Calculated properties

NHN(a) → N₂(a) + H(a) on the Rh(111) facet was studied in RPBE//rev-vdW-DF2 (remark: not checked against measurements), where its reaction energy at infinite separation of the adsorbed species equals -1.24 eV.
Within r2SCAN+rVV10//rev-vdW-DF2, adsorbed CH₃N(CH₂)NH₂ on W(110) (remark: the same calculation in rev-vdW-DF2 missed its lab check) is found to have a ΔE_f (vs. CH₄(g), NH₃(g), H₂(g)) of 1.45 eV.
Si-for-Ru substitution at the Σ5 (310)[001] symmetric tilt grain boundary in RuAl of CsCl type (0.84 nm² per solute atom) was studied in RPBE (remark: not checked against measurements), where its Rice-Wang strengthening energy per solute atom (positive = strengthening, negative = embrittling), solute in its most stable site on either fracture surface equals -1.24 eV.
C on Al's site next to interstitial O in alpha-Al2O3 (space group R-3c) (charge +2, spin 1/2, about C1 symmetry, nucleus: Al with 6 O at 1.79 to 2.10 Å, 1.93 Å from the atom with the most spin) was studied in DD-PBE0 on HSE06 geometries (remark: the isotropic part lacks core polarization), where its ²⁷Al isotropic hyperfine coupling constant equals -14.6 MHz and its axial part b of the aluminum-27 hyperfine interaction (A∥ = A_iso + 2b) equals 1.03 MHz.
Within optB88-vdW//rev-vdW-DF2, the reaction CH3N(C)CH2* → CH3NC* + CH2* on Ir(111) (remark: not checked against measurements) is found to have a reaction energy at infinite separation of the adsorbed species of 0.01 eV.
An O atom (bonded to 4 Al at 1.80 to 2.25 Å; 4.6 Å from the defect's centre; 1.3 Å into the amorphous Al2O3 from the interface) at an O vacancy (charge 0; 0.5 Å into the amorphous SiO2 from the interface) in a stack of amorphous SiO₂ capped with amorphous Al₂O₃ was studied in r2SCAN ΔSCF on HSE06 geometries (remark: atoms' shifts narrowly missed their lab check; one small model of the interface), where its ΔBE(O 1s) vs. the interior mean of defect-free amorphous Al₂O₃ equals 0.00 eV.
Within ωB97M-V//ωB97X-D3(BJ), the gas-phase dissociation ZnMe(NEt2)⁺ → ZnMe + NEt2⁺ (rearranged) (remark: not checked against measurements) is found to have a ΔE_diss(0 K) of 0.97 eV.
An O atom (bonded to 2 In and 1 Ga at 1.92 to 2.24 Å) in indium gallium oxide (amorphous, 1 In per 1 Ga) (defect-free, melt-quenched sample 1) was studied in LAK on r2SCAN geometries (remark: such values missed their lab check; a learned potential made the glass), where its ¹⁷O C_Q equals 3.50 MHz.